First-principles data

crystal	space group	case	expt.	theory	result
BiMnO5V	P-1, #2	at 300 K	-	r²SCAN+U	frequency below which heat is carried in 100 nm grains (50%) 47 cm-1; frequency below which heat is carried in 100 nm grains (90%) 233 cm-1
B3BiO6	Pca21, #29	-	B3BiO6 (α, C2): static permittivity 13.8 (single crystal, 298 K, eps33 component, constant stress, impedance method)	r2SCAN	static dielectric constant 20